DFT results

* BaMg5Ga3 [Cmcm]: DFT-r2SCAN mean Bader basin volume (Ba) 31.4 Å³, mean Bader basin volume (Mg) 8.8 Å³, mean Bader basin volume (Ga) 48.0 Å³
* Ca4PtO6 [R-3c]: DFT-r2SCAN mean Bader basin volume (Ca) 11.7 Å³, mean Bader basin volume (Pt) 11.8 Å³, mean Bader basin volume (O) 13.7 Å³
* CeCuTeS [P21/c]: DFT-r2SCAN mean Bader basin volume (Ce) 20.6 Å³, mean Bader basin volume (Cu) 14.4 Å³, mean Bader basin volume (Te) 33.3 Å³, mean Bader basin volume (S) 24.7 Å³
* K<sub>5</sub>AgBi<sub>2</sub> [R-3m]: r2SCAN+rVV10 mean Bader basin volume (K) 25.9 Å³, mean Bader basin volume (Ag) 40.4 Å³, mean Bader basin volume (Bi) 67.5 Å³
* Cs<sub>6</sub>HCl<sub>2</sub>F<sub>3</sub> [C2/m]: r2SCAN+rVV10 mean Bader basin volume (Cs) 37.9 Å³, mean Bader basin volume (H) 22.7 Å³, mean Bader basin volume (Cl) 36.6 Å³, mean Bader basin volume (F) 18.6 Å³
* Cr(SO<sub>4</sub>)<sub>2</sub>Br [C2/m]: r2SCAN+U+rVV10 mean Bader basin volume (Cr) 7.2 Å³, mean Bader basin volume (S) 3.5 Å³, mean Bader basin volume (Br) 35.3 Å³, mean Bader basin volume (O) 14.4 Å³
* YZr<sub>2</sub>Ru [Immm]: DFT-r2SCAN mean Bader basin volume (Y) 16.5 Å³, mean Bader basin volume (Zr) 21.4 Å³, mean Bader basin volume (Ru) 29.3 Å³
* barium calcium tungstate [I4/m]: DFT-r2SCAN mean Bader basin volume (Ba) 22.9 Å³, mean Bader basin volume (Ca) 10.9 Å³, mean Bader basin volume (W) 8.4 Å³, mean Bader basin volume (O) 13.8 Å³